{"formula": "CaMg2V2O8", "sg": "R3m", "xc": "HSE06+BSE", "binding energy E_bind of the lowest momentum-direct exciton [eV]": 1.659, "lowest bright exciton energy [eV]": 3.526, "strong-absorption onset (α = 10 μm⁻¹) [eV]": 3.693, "reflectivity at 589 nm [%]": 12.41, "optical constant n at 589 nm": 2.088}
{"formula": "MnIr4Ga3", "sg": "I4/mmm", "xc": "DFT (LDA)", "DOS near E_F (about ±0.4 eV) [states/eV per atom]": 0.351, "near-E_F spin polarization [%]": 51.64, "largest local spin magnetic moment μ_spin [Bohr magnetons]": 3.610}
{"formula": "Mg4Co", "sg": "I4/m", "xc": "DFT-r2SCAN", "a-axis lattice constant [angstrom]": 7.674, "unit cell dimension c [angstrom]": 3.117}
{"formula": "Fe3Ni5", "sg": "Cmmm", "case": "Ru substituting for Fe (next to 4 Fe and 8 Ni), 1 in 12", "xc": "PET-OMat-S (machine-learned potential)", "substitutional energy [eV]": 0.51}
{"formula": "ZrFe6Ge6", "sg": "P6/mmm", "case": "(10-11) surface, 11.3 Å film", "xc": "DFT-PBEsol", "remark": "not the ground state", "DOS near E_F (about ±0.2 eV) [states/eV per atom]": 0.901, "near-E_F spin polarization [%]": -29.85, "largest local spin magnetic moment μ_spin [Bohr magnetons]": 2.021}
{"formula": "In4Ga4Se7Te", "sg": "P1", "case": "Tl substituting for In (TlIn) (site 1 of 4), 1 of 8 replaced", "xc": "r²SCAN+D3(BJ)", "substitutional energy [eV]": 0.80}
{"formula": "FeN2", "sg": "Pnnm", "xc": "DFT (LDA)", "DOS near E_F (about ±0.4 eV) [states/eV per atom]": 0.904}
{"formula": "(100) La2Pd2Sn surface", "sg": "P4/mbm", "case": "11.7-Å-thick slab", "xc": "DFT-r2SCAN", "computed electronic band gap [eV]": 0.00}
{"formula": "L12 PtCu3", "case": "Re substituting for Pt (RePt), 1 of 8 replaced", "xc": "SG4", "remark": "doubtful: it includes the strain energy of another functional's geometry", "substitutional energy [eV]": 2.66}
{"formula": "(11-20) Nb4AlGeC2 surface", "sg": "P-6m2", "case": "6.3-Å-thick slab", "xc": "r²SCAN+D3(BJ)-ATM", "vacuum work function [eV]": 3.76}
{"formula": "(10-10) V2GaC surface", "sg": "P63/mmc", "case": "5.0-Å-thick slab", "xc": "r²SCAN+SOC", "DOS near E_F (about ±0.2 eV) [states/eV per atom]": 0.668}
{"formula": "Ta2WO6", "sg": "P42/mnm", "case": "(001) surface, 12.7 Å film", "xc": "DFT-r2SCAN", "average nearest-neighbor distance ⟨d_NN⟩ [angstrom]": 1.961, "geometric slab thickness excluding atomic radii [angstrom]": 11.04, "min. internuclear distance [angstrom]": 1.917}
{"formula": "(11-20) TaSn2 surface", "sg": "P6222", "case": "11.6-Å-thick slab", "xc": "DFT-HSE06", "vacuum work function [eV]": 4.22}
{"formula": "(010) YNbIr2Sb2 surface", "sg": "Pmn21", "case": "9.0-Å-thick slab", "xc": "rVV10", "ionization potential (IP) [eV]": 3.77}
{"formula": "SrAg4In8", "sg": "C2/m", "case": "neutral In self-interstitial (In_i), cell size N_atoms = 26", "xc": "DFT-r2SCAN", "maximum change in position of a host atom [angstrom]": 2.409}
{"formula": "HgZn4S4Se", "sg": "Cm", "case": "neutral Zn-site vacancy (VZn) (site 4 of 4), pure-element reservoirs, 30-atom supercell", "xc": "r²SCAN+D4", "formation energy [eV]": 4.37}